Computed values

Crystal & Space group & Case & Functional & Remark & Result \\
\hline
Ta3VW4 & P4/mmm & - & PET-OMAD-S (machine-learned potential) & - & volume 16.0 Å³/atom \\
Au$_{2}$MgSc$_{3}$ & Pmc2$_{1}$, No. 26 & - & HSE06 & - & density of states within about 0.4 eV of the Fermi level 0.445 states/eV per atom \\
Pb4S3Se & P2/m & neutral Se vacancy, 32-atom cell & LDA & - & calculated gap between filled and empty levels 0.000 eV \\
InAl2P2As & - & (100) film, about 8 Å thick (on the ordered crystal's own axes), with Sb for the outermost As & TM & - & electron affinity 4.21 eV \\
SrNi4Ga2 & I4/mcm & - & HSE06 & - & density of states within about 0.4 eV of the Fermi level 0.479 states/eV per atom \\
Ta2InSe2S2 & Cm & neutral Se-on-In antisite, 35-atom cell & MGGAC & - & density of states within about 0.4 eV of the Fermi level 0.425 states/eV per atom \\
Hf$_{3}$In$_{3}$Rh$_{2}$ & P31m, No. 157 & neutral Rh on the Hf site, relative to the pure elements, supercell of 48 atoms & AM05 & doubtful: it includes the strain energy of another functional's geometry & formation energy 1.52 eV \\
La$_{4}$Mg$_{3}$Sc & P4/mmm, No. 123 & (110) surface plane, 8.2 Å slab & PBEsol & - & density of states within about 0.2 eV of the Fermi level 1.397 states/eV per atom \\
AlCo$_{2}$Cu$_{2}$ & I4/mmm, No. 139 & - & PBEsol & - & volume 11.1 Å³/atom \\
BaO$_{6}$RuV & P312, No. 149 & - & r²SCAN+D3(BJ)-ATM & not the ground state; doubtful: it includes the strain energy of another functional's geometry & formation energy -2.19 eV/atom \\
CrNi$_{6}$Sn & P4/mmm, No. 123 & Ti atom occupying a Cr lattice site, substituted fraction x = 1/4 & r2SCAN & - & lattice constant a 3.624 Å; lattice constant c 7.189 Å; mean distance from the doped site to its 12 nearest neighbours 2.524 Å; change in volume per atom 0.530 % \\
Ta5Nb2MoC8 & C2/m & Sc substituting for Ta (site 1 of 4), 1 in 10 & LDA & - & density of states within about 0.4 eV of the Fermi level 0.332 states/eV per atom \\